{"formula": "(100) AgPdF6 surface", "sg": "No. 2", "case": "F-terminated, with 2 F beneath, from the bulk band edges", "xc": "hybrid DFT (HSE06)", "CBM depth below vacuum [eV]": 8.15}
{"formula": "(100) YMn2O5 surface", "sg": "No. 55", "case": "O-terminated, with O and Y beneath, from the bulk band edges", "xc": "r2SCAN+U", "CBM depth below vacuum [eV]": 4.00}
{"formula": "Mg2NF", "sg": "I41/amd", "case": "Li on Mg's site", "xc": "r2SCAN with HSE06 band edges", "remark": "further charges may be stable", "E(-/0) - E_VBM [eV]": 1.16, "E_CBM - E(-/0) [eV]": 2.44}
{"formula": "(001) orthorhombic copper niobate surface", "case": "O-terminated, with O and O beneath, from the bulk band edges", "xc": "hybrid DFT (HSE06)", "CBM depth below vacuum [eV]": 4.33}
{"formula": "(110) Pd5Ge surface", "sg": "No. 12", "case": "Pd-terminated, with Pd and Ge beneath", "xc": "DFT (r2SCAN)", "E_surf [J/m2]": 1.42}
{"formula": "In2NpBr4F2", "sg": "C2/m", "xc": "r2SCAN+rVV10", "d_NN(Np–F) [Å]": 2.11, "d_NN(In–F) [Å]": 2.63, "d_NN(Np–Br) [Å]": 2.79}
{"formula": "HfZrO4 (HZO)", "sg": "No. 7", "case": "(Ga_Hf + Al_Zr) complex, an ordered alloy", "xc": "PBE0", "remark": "some electrons of Al_Zr–Ga_Hf(-4) may be the host's own; the host may rearrange around Al_Zr–Ga_Hf(-4)", "E(4-/2-) - E_VBM [eV]": 5.80}
{"formula": "chalcopyrite MgSnP2", "case": "C_P defect", "xc": "r2SCAN with HSE06 band edges", "remark": "further charges may be stable", "unpaired-spin count for q = 0": 1, "unpaired-spin count for q = -1": 0.00}
{"formula": "MgCdTe2", "sg": "No. 156", "case": "Vac_Mg defect, in the growth that favours it most", "xc": "r2SCAN+rVV10 with HSE06 band edges", "E_form (E_F at midgap) [eV]": 1.33}
{"formula": "Ta2Ge", "sg": "Pnma", "case": "(210) surface, ending in Ge over Ta", "xc": "DFT (r2SCAN)", "outward relaxation of surface Ge atoms relative to the slab center [Å]": 0.11}
{"formula": "SrCuF6", "sg": "R-3m", "case": "(11-20) surface, ending in 2 F over SrCuF2", "xc": "DFT (r2SCAN)", "remark": "The work function lies outside the usual range, so it may be wrong", "workfunction [eV]": 9.01}
{"formula": "(10-11) Ba3LaInO6 surface", "sg": "No. 167", "case": "terminated by a half layer of BaLa, with O beneath", "xc": "DFT (r2SCAN)", "E_surf [J/m2]": 1.10}